compound, space group, method, reflectance at 450 nm [%], reflectance at 550 nm [%], reflectance at 633 nm [%], reflectance at 650 nm [%]
HgIn2F2, "I4/mmm, tetragonal", r2SCAN, 48, 40, 41, 40
Nb2Rh9Ga, P4/mmm, r2SCAN, 68, 62, 64, 64
Sc4Rh3Au, "P4/mmm, tetragonal", r2SCAN, 30, 42, 59, 61
Ti5NbFe4, "P4/mmm, tetragonal", r2SCAN, 57, 59, 58, 58